DFT results

| Compound | Space group | Method | Remark | Alloy formation enthalpy from the C2/m parent compounds ScOI and ScOBr [meV/atom] |
|---|---|---|---|---|
| Sc₂O₂IBr | C2/m, monoclinic | LDA | doubtful: it includes the strain energy of another functional's geometry | 14.56 |